DFT results

Formula & Symmetry & Functional & Result \\
\hline
orthorhombic Sc-Mg-Zr compound ScMgZr$_2$ & No. 25 & r2SCAN & mean Bader basin volume V$_{Bader}$ of Sc 16.3 Å³; mean Bader basin volume V$_{Bader}$ of Mg 12.5 Å³; mean Bader basin volume V$_{Bader}$ of Zr 32.4 Å³ \\
BaPt2Ge2 & C2/c & r2SCAN & abs(C$_Q$) for Ge 45.6 MHz; highest NQR transition frequency for Ge 7.30 MHz \\
Ba2CdZnO2Te2 & P3m1 & r²SCAN+rVV10 & mean Bader basin volume V$_{Bader}$ of Ba 27.4 Å³; mean Bader basin volume V$_{Bader}$ of Cd 21.8 Å³; mean Bader basin volume V$_{Bader}$ of Zn 15.7 Å³; mean Bader basin volume V$_{Bader}$ of O 18.6 Å³; mean Bader basin volume V$_{Bader}$ of Te 41.8 Å³ \\
tetragonal copper indium gallium selenide CuInGa$_4$Se$_8$ & No. 111 & HSE06 & calculated minimum direct energy gap 1.46 eV; calculated band gap including spin-orbit coupling 1.39 eV \\
orthorhombic indium gallium iridium oxide In$_{12}$Ga$_4$Ir$_2$O$_{15}$ & No. 34 & r2SCAN & average partial charge on indium by Bader partitioning 1.24 e; average partial charge on gallium by Bader partitioning 1.91 e; average partial charge on iridium by Bader partitioning -1.35 e; average partial charge on oxygen by Bader partitioning -1.32 e \\
cubic Ni$_2$GeO$_4$ (nickel germanate) & No. 227 & r²SCAN+U shifted to the HSE06 gap & photon energy at which the direct absorption coefficient reaches 10 μm⁻¹ 5.23 eV; α at 589 nm (direct transitions only) 0.00 per μm; limiting efficiency of a 0.5-micrometre-thick solar cell based on the direct absorption spectrum 0.0 % \\
orthorhombic Sr-In-Bi compound Sr$_4$InBi & No. 59 & r2SCAN & average volume per atom 37.6 A^3/atom \\
tetragonal manganese gallium germanide Mn$_2$GaGe & No. 107 & r2SCAN & density of states at the Fermi level 0.32 per eV per atom \\
tetragonal platinum arsenide Pt$_8$As & No. 139 & r2SCAN & reflectivity (450 nm) 70 %; reflectivity (550 nm) 72 %; reflectivity (633 nm) 74 %; reflectivity (650 nm) 73 % \\
hexagonal lanthanum magnesium aluminum sulfide La$_3$MgAlS$_7$ & No. 173 & HSE06 & calculated VBM–CBM gap 3.36 eV \\
La2ScPt4Ge3 & P-4m2 & r2SCAN & stiffness matrix element C$_{11}$ 164 GPa; stiffness matrix element C$_{12}$ 80.9 GPa; stiffness matrix element C$_{13}$ 119 GPa; stiffness matrix element C$_{33}$ 151 GPa; stiffness matrix element C$_{44}$ 31.7 GPa; stiffness matrix element C$_{66}$ 18.7 GPa \\
tetragonal Sc-Zn-In compound Sc$_2$ZnIn & No. 123 & r2SCAN & occupation n_5p per In atom 2.8; indium 5p band centre (filled states only, Fermi level at zero) -2.48 eV \\
monoclinic strontium calcium manganese bromide SrCa$_2$MnBr$_8$ & No. 10 & HSE06 & calculated VBM–CBM gap 5.15 eV \\
tetragonal V-Mo-Ru compound V$_2$Mo$_3$Ru & No. 141 & r2SCAN & ratio of absorption cross-section to particle volume for a small sphere suspended in water at wavelengths of 400 to 700 nm 8.1 μm²/μm³; ratio of absorption cross-section to particle volume for a small sphere suspended in water at wavelengths of 700 to 1350 nm 3.9 μm²/μm³ \\
monoclinic barium nickel fluoride Ba$_2$Ni$_3$F$_{10}$ & No. 12 & r²SCAN+U & stiffness matrix element C$_{44}$ 41.1 GPa; stiffness matrix element C$_{55}$ 29.7 GPa; stiffness matrix element C$_{66}$ 40.1 GPa; stiffness matrix element C$_{15}$ -1.5 GPa; stiffness matrix element C$_{25}$ 3.5 GPa; stiffness matrix element C$_{35}$ 10.1 GPa \\
rhombohedral barium gold aluminum silicide Ba$_2$AuAl$_6$Si$_4$ & No. 166 & r2SCAN & density of states at the Fermi level 0.17 per eV per atom \\